BaCd2P2 (I4/mmm) by DFT (PBEsol) -> formation energy from the elements -0.5 eV atom⁻¹
Li2BeBr4 (I-42m) by DFT (r2SCAN) -> formation energy from the elements -1.6 eV atom⁻¹
Mo3S5Se (Cm) by hybrid DFT (HSE06) (remark: doubtful: it includes the strain energy of another functional's geometry) -> formation energy from the elements -0.6 eV atom⁻¹
InAu2Pt (I-4m2) by SevenNet-0 (machine-learned potential) -> formation energy from the elements -0.2 eV atom⁻¹
In2NiPd (Fm-3m) by SCAN -> formation energy from the elements -0.3 eV atom⁻¹
Mn2SiSe4 (Cmmm) by r²SCAN+rVV10 -> formation energy from the elements -0.7 eV atom⁻¹
Mg3HgSTe3 (P3m1) by DFT (r2SCAN) -> formation energy from the elements -0.9 eV atom⁻¹
Ni2Ge3O8 (C2/m) by SOGGA -> formation energy from the elements -1.4 eV atom⁻¹